{"compound": "HfS8TiZr2", "space_group": "Pm, monoclinic", "system": "2D sheet, 2-layer", "method": "r²SCAN+D3(BJ)", "harmonic average of the effective mass of holes over crystal directions [m_0]": 0.259}
{"compound": "Fe5Si", "space_group": "P-3m1, trigonal", "system": "(11-20) surface plane, film thickness 7.9 Å", "method": "PBEsol", "net spin moment [Bohr magnetons per atom]": 1.74}
{"compound": "GeY2Zn3", "space_group": "Fmmm, orthorhombic", "system": "Ne_i^{×} defect, simulation box of 36 atoms", "method": "optPBE-vdW", "DOS near EF (about ±0.4 eV) [states/eV per atom]": 0.487}
{"compound": "C5MoTa2Zr2", "space_group": "Cm, monoclinic", "system": "Sn_Ta defect (site 1 of 2), 1 out of 6", "method": "r2SCAN", "lattice parameter a [Å]": 5.592, "unit cell dimension b [Å]": 3.228, "lattice constant c [Å]": 13.22, "average distance from the dopant site to its 6 nearest neighbors [Å]": 2.300, "atomic volume change ΔΩ/Ω0 [%]": 1.347}
{"compound": "Li2O6PdTe", "space_group": "R3, rhombohedral", "system": "Sb_Te defect, 1 out of 4", "method": "PET-OMat-S (machine-learned potential)", "ΔE_sub [eV]": -0.19}
{"compound": "Cu2SeSnTe3Zn", "space_group": "Cm, monoclinic", "system": "(010) surface plane, film thickness 12.7 Å", "method": "r2SCAN", "ionization energy [eV]": 4.91}
{"compound": "2H-MoTe2", "space_group": "P63/mmc", "system": "Mn substituting for Mo, 1 in 8", "method": "r²SCAN+rVV10", "ΔE_sub [eV]": 0.96}
{"compound": "Bi2FeO6", "space_group": "P42/mnm, tetragonal", "system": "As_Bi defect, 1 out of 8", "method": "HSE06", "remark": "doubtful: it includes the strain energy of another functional's geometry", "ΔE_sub [eV]": -1.10}
{"compound": "CaGeO3 perovskite", "space_group": "Pnma, orthorhombic", "system": "Pt_Ca defect, 1 out of 8", "method": "DSH", "theoretical max. energy gap near EF [eV]": 3.443, "theoretical HOMO-LUMO energy gap ΔEHL [eV]": 3.443}
{"compound": "Mg4Y5Zn", "space_group": "P4/mmm", "method": "SevenNet-0 (machine-learned potential)", "cell volume per atom [A^3/atom]": 26.5}
{"compound": "Hf5MoRu4", "space_group": "P4/mmm", "method": "r2SCAN", "enthalpy of formation [eV/atom]": -0.69}
{"compound": "In2Al2GaP3S3", "space_group": "Pmm2", "method": "PBEsol", "harmonic average of the effective mass of holes over crystal directions [m_0]": 0.910, "Voigt–Reuss–Hill shear modulus [GPa]": 24.25, "Hill-averaged Young's modulus [GPa]": 62.05, "maximum phonon frequency at Γ (simulation cell) [1/cm]": 442.1, "energy relative to the composition-weighted average of In2Ga3P3S3 and In2Al3P3S3 in their Pmm2 forms [meV per atom]": -7.597, "νH": 0.280}
{"compound": "Pd4RhZn5", "space_group": "P4/mmm, tetragonal", "system": "Cd_Zn defect (site 1 of 3), 1 out of 20", "method": "vdW-DF3-opt1", "DOS near EF (about ±0.4 eV) [states/eV per atom]": 0.292}
{"compound": "MoTa8", "space_group": "I4/mmm, tetragonal", "system": "N_i^{×} defect, simulation box of 27 atoms", "method": "HSE06", "remark": "doubtful", "DOS near EF (about ±0.4 eV) [states/eV per atom]": 0.840}
{"compound": "CsPS3", "space_group": "Immm, orthorhombic", "system": "V_S^{×} defect (5-fold site), 40-atom cell, μi = μi(pure element)", "method": "LDA", "remark": "doubtful: it includes the strain energy of another functional's geometry", "energy of formation [eV]": 1.12}
{"compound": "Mg6S5Se", "space_group": "C2/m", "system": "(010) surface, 11.1 Å film", "method": "LDA", "remark": "doubtful: it includes the strain energy of another functional's geometry", "surface energy σ [J/m2]": 1.27}